Simulation summary

HfZrTi4N6 in Cm, No. 8 by MS2 (remark: doubtful: it includes the strain energy of another functional's geometry) → mixing energy relative to HfTi2N3 and ZrTi2N3 in the C2/m structure 0.750 meV atom⁻¹